Simulation summary

Task: estimate the PBEsol on r2SCAN+rVV10 geometries result for a freestanding ($\bar{1}$11)-oriented monoclinic HfO$_2$ (P21/c) thin film with a thickness of 6 cation layers (bare, doped with 1 Zr for Hf per 44 Å² cell, dopants in the middle layers) (remark: not checked against measurements).
Answer: solution energy (taking up monoclinic ZrO2 and giving off monoclinic HfO2) 0.001 eV per Zr and absolute change in vacuum-level offset upon doping 0.03 eV